First-principles data

Within HSE06 with spin–orbit coupling, the GaN/AlN heterojunction (substrate: Al0.3125Ga0.6875N(10−10)) is found to have a conduction band offset ΔE_c (positive if lower in GaN) of 1.16 eV, a calculated band gap of GaN of 3.33 eV and a calculated band gap of AlN of 5.32 eV. Measurements on the interface of GaN with AlN find a conduction band offset of 2 eV (AlN's edge is the higher, ECR MBE film, in situ XPS).
Ta3N (Fddd) was studied in DFT (r2SCAN), where its elastic shear modulus equals 96 GPa and its elastic modulus (E) equals 255 GPa.
Within r2SCAN+rVV10, hexagonal Co(0001) on top of rhombohedral GaF3(0001) is found to have a shortest distance across the interface of 1.98 angstrom and an interfacial dipole of -1.53 eV.
cubic YSb(100) on top of tetragonal CuInTe2(001) was studied in r2SCAN+rVV10 (remark: this method failed a lab check: work of separation), where its work of separation equals 0.715 J/m2.
Within DFT (LDA), Co3Si5P (P-3m1) (compare: mixture) is found to have a volume in the local-density approximation of 12.20 Å³ per atom and a formation energy in the local density approximation of -0.601 eV/atom.
orthorhombic LaYO3(110) on top of trigonal CaMg2N2(0001) was studied in r2SCAN+rVV10, where its work of separation equals 1.09 J/m2, its shortest distance across the interface equals 1.94 angstrom and its interfacial dipole equals -0.436 eV.
Within r2SCAN+rVV10 with HSE06 band edges, a film of cubic NaCl(100) on cubic BaF2(111) is found to have a valence band offset ΔE_v (positive if lower in BaF2) of 1.80 eV and a conduction band offset ΔE_c (positive if lower in BaF2) of -0.351 eV.
Within r2SCAN+rVV10, LiHo2Pt3 (C2/m) is found to have an interfacial adhesion work W_adh with Mg(0001) at the r²SCAN+rVV10 level of 1.83 J/m2, a γ_int with Mg(0001) (r²SCAN+rVV10) of 0.21 J/m2 and a W_ad/W_coh with Mg(0001) (r²SCAN+rVV10) of 1.29.
rhombohedral PtCoO2(01-12) on top of hexagonal Be(0001) was studied in r2SCAN+rVV10, where its work of separation equals 2.67 J/m2, its shortest distance across the interface equals 1.57 angstrom and its contact potential difference (CPD) equals -0.361 eV.
Within r2SCAN+rVV10 with HSE06 band edges, P63mc PbI2(0001) [4H polytype] on F-43m CdTe(111)B is found to have a valence band offset ΔE_v (positive if lower in CdTe) of -1.72 eV and a conduction band offset ΔE_c (positive if lower in CdTe) of -0.811 eV.
cubic SrSe(100) on top of cubic YNiSb(110), coincidence cell 2 was studied in r2SCAN+rVV10, where its work of separation equals 0.747 J/m2, its shortest distance across the interface equals 2.89 angstrom and its interfacial dipole equals -0.724 eV.
a film of cubic MgSe(100) on hexagonal GaN(11-20) was studied in r2SCAN+rVV10 with HSE06 band edges, where its valence band offset ΔE_v (positive if lower in GaN) equals 0.511 eV and its conduction band offset ΔE_c (positive if lower in GaN) equals -0.152 eV.
Within r2SCAN+rVV10, tetragonal W5Si3(110) on top of tetragonal TeO2(110) (remark: this method failed a lab check: work of separation) is found to have a work of separation of 2.88 J/m2.
amorphous SrTiO3 in contact with 4H-SiC was studied in dielectric-dependent PBE0 (remark: a learned potential made the glass), where its calculated gate dielectric bandgap equals 5.75 eV.
P63/mmc Ta2AlC(0001) on P63mc AlN(0001)B, fit 2 was studied in r2SCAN+rVV10, where its shortest distance across the interface equals 2.07 angstrom and its interfacial dipole equals -0.203 eV.
cubic Ir(111) on top of tetragonal HfO2(101) was studied in r2SCAN+rVV10 (remark: this method failed a lab check: work of separation), where its work of separation equals 1.55 J/m2.
a Lu/GaP(110) Schottky junction was studied in r2SCAN with HSE06 band edges (remark: this method failed a lab check: a barrier's change between two contacts on one III–V crystal; this method failed a lab check: a barrier's change between two nitrides or other such compounds on Si or Ge), where its electron barrier height equals 1.06 eV and its hole barrier height equals 1.17 eV.
Pm-3m ScF3(110) on R-3c RhF3(10-14) was studied in r2SCAN+rVV10, where its work of separation equals 1.91 J/m2, its shortest distance across the interface equals 1.95 angstrom and its interfacial dipole equals 1.23 eV.
Within r2SCAN+rVV10 with HSE06 band edges, a film of cubic NaBr(100) on TiO2(100) [P42/mnm] is found to have a valence band offset ΔE_v (positive if lower in TiO2) of 1.73 eV and a conduction band offset ΔE_c (positive if lower in TiO2) of 3.69 eV.
Within r2SCAN+rVV10 with HSE06 band edges, a film of cubic KTaO3(110) on cubic SrTiO3(110), coincidence cell 2 is found to have a valence band offset ΔE_v (positive if lower in SrTiO3) of -0.257 eV and a conduction band offset ΔE_c (positive if lower in SrTiO3) of -0.162 eV.
Within HSE06 with spin–orbit coupling, the Ge/Zn0.4375Cd0.5625S heterojunction (substrate: Ge(110)) (remark: this method failed a lab check: barrier for electrons) is found to have a conduction band offset ΔE_c (positive if lower in Ge) of -0.266 eV.